First-principles data

Crystal, Space group, Theory, Result
triclinic Cs2MoBrCl6, P-1, HSE06 hybrid DFT, size of the largest magnetic moment inside any molybdenum atomic sphere 1.29 μB; size of the largest magnetic moment inside any bromine atomic sphere 0.54 μB; size of the largest magnetic moment inside any chlorine atomic sphere 0.10 μB
orthorhombic V3NiPt4, Pmmm, r2SCAN meta-GGA, elastic modulus c11 319 GPa; elastic modulus c12 160 GPa; elastic modulus c13 177 GPa; elastic modulus c22 360 GPa; elastic modulus c23 150 GPa; elastic modulus c33 306 GPa